Computed values

formula; symmetry; case; observed; method; remark; result
La3RuSn; P21/m, no. 11; -; -; MACE-MPA-0 (machine-learned potential); -; lowest optical phonon at the zone centre (negative if imaginary) 37.50 cm⁻¹
monoclinic AlNbO4; C2/m, no. 12; Ir incorporated on the Nb sublattice, Ir doping level: 16.7%; -; HISS; -; "theoretical widest gap near the Fermi level 3.065 eV; theoretical gap between filled and empty levels 3.065 eV; net spin moment of the cell 2 μB"
As2Ba2Mg; Cmc21, no. 36; -; -; hybrid DFT (HSE06); -; "lattice constant a 4.591 Å; lattice constant b 17.37 Å; lattice constant c 8.191 Å; density 4.564 g/cm³; mean distance to the nearest neighbour 2.933 Å; shortest distance between two atoms 2.706 Å"
Hf2Mo2C3; C2/m; (110) surface, 9.0 Å film; -; rev-vdW-DF2; -; work function 3.2 eV
F2La2OSe; R-3m, no. 166; I incorporated on the Se sublattice, substitution level 1/6; -; DFT (LDA); doubtful; "net spin moment of the cell 0.000 μB; largest spin moment on one atom 0.000 μB"
(100)-oriented BeCd3Te4 surface; I-42m, no. 121; 15.7 Å thick; -; hybrid DFT (HSE06); -; ionization energy 5.9 eV
Cd10SSe5Te4; P1, no. 1; I incorporated on the Te sublattice (site 1 of 4), substitution level 1/8; -; BEEF-vdW; -; "theoretical widest gap near the Fermi level 0.311 eV; theoretical gap between filled and empty levels 0.000 eV"
(101)-oriented Ge2MgSc2 surface; P4/mbm, no. 127; 12.0 Å thick; -; N12; doubtful: it includes the strain energy of another functional's geometry; surface energy 1.6 J/m2
Au3GaInSb; P21/m, no. 11; -; -; MACE-MPA-0 (machine-learned potential); without LO-TO splitting; highest zone-center phonon frequency 142 cm-1
Ga3Sb3Y10; P-62m, no. 189; neutral Ga self-interstitial, 32-atom host supercell, chemical potentials taken from the elemental phases; -; DFT-PBEsol; -; formation energy -0.2 eV
(100)-oriented AsGa3NSb surface; Imm2, no. 44; 3.7 Å thick; -; DFT-PBEsol; -; density of states within about 0.2 eV of the Fermi level 0.147 states/eV per atom
CrH6Rb3; Fm-3m, no. 225; -; -; hybrid DFT (HSE06); -; net magnetic moment 0.3 μB/atom
InAl5As6; C2; neutral In vacancy, 48-atom cell; -; TM; -; "net spin moment of the cell 2.999 μB; largest spin moment on one atom 0.255 μB"
PdTe2Zr6; P31m, no. 157; neutral Pd antisite on the Zr site (12-fold site), 27-atom supercell; -; OFR2; -; density of states within about 0.4 eV of the Fermi level 0.717 states/eV per atom
(100)-oriented BFeSr surface; P4/nmm, no. 129; 7.4 Å thick; -; DFT-PBEsol; -; "density of states within about 0.2 eV of the Fermi level 0.804 states/eV per atom; spin polarisation near the Fermi level -36.91 %; largest spin moment on one atom 0.670 μB"
Cs3HO8Se2 phase III; -; P incorporated on the O sublattice (site 2 of 3), P doping level: 12.5%; -; TASK; -; theoretical gap between filled and empty levels 1.811 eV
B6HfSc2; P6/mmm, no. 191; neutral interstitial C atom, 27-atom host supercell, chemical potentials taken from the elemental phases; -; hybrid DFT (HSE06); doubtful: it includes the strain energy of another functional's geometry; formation energy 3.6 eV
Co4FeNb; F-43m, no. 216; neutral Fe antisite on the Nb site, 24-atom host supercell, chemical potentials taken from the elemental phases; -; N12; -; formation energy 1.7 eV
Eu2Ir3Pt; R-3m; -; -; MACE-MPA-0 (machine-learned potential); -; volume 19 Å³/atom
hexagonal BN; -; -; a = 2.504, c = 6.674 Å (hexagonal, graphite-like), density = 2.255 g/cm³ (hexagonal, 293 K); r²SCAN+rVV10; -; "lattice constant a 2.502 Å; lattice constant c 6.460 Å; density 2.353 g/cm³; mean distance to the nearest neighbour 1.445 Å; mean distance from N to its 3 nearest neighbours 1.445 Å"
Ni2RhRu3; Pm, no. 6; -; -; hybrid DFT (HSE06); -; theoretical band gap 0.0 eV
(010)-oriented AgAlZr surface; Cmcm, no. 63; 8.0 Å thick; -; DFT (LDA); -; work function 4.4 eV
Pd3Se; Cmcm; (100) surface, 11.5 Å film; -; HISS; -; work function 4.4 eV
Ge2Nb3; P4/mbm, no. 127; -; -; hybrid DFT (HSE06); -; density of states within about 0.4 eV of the Fermi level 0.439 states/eV per atom